Simulation summary

## MgPb4S5 (magnesium lead sulfide) (space group R-3m)
vdW-DF-cx results
calculated VBM–CBM gap: 0.38 eV